NiSnF₄ [P1̄], temperature: 60 | Boltzmann equation in r2SCAN+U (remark: without scattering by spins) | directionally averaged κL at 60 K (BTE, r2SCAN+U) 6.45 W m-1 K-1 | lattice thermal conductivity along the least conductive direction at 60 K (BTE, r2SCAN+U) 4.63 W m-1 K-1 | lattice thermal conductivity anisotropy κ_max/κ_min at 60 K (r2SCAN+U, BTE) 1.76